Formula	Case	Method	Remark	Barrier to hop into a neighbouring Cu vacancy [eV]
Y at an Cu site in a-Cu₅₀Ta₅₀	mean over sites	r²SCAN	not checked against measurements; a learned potential made the glass; only 1 site gave a value; sites were chosen for an easy hop of the host's atom	0.39